First-principles data

Q: What does DFT (PBEsol) give for the band of the antisymmetric B-H stretch of BH2 bonded to Si (one mode per cell) at the reacting site after the step BH3(g) → BH2* + H* (at an adatom and the nearest rest atom (bare Si and bare Si)) on clean Si(111)-2×2 with adatoms (simulation cell of 1.5 nm²) (remark: not checked against measurements; the product may have lower forms; rough, from few k-points)?
A: The in-plane infrared intensity Ix + Iy per cell is 260 km/mol.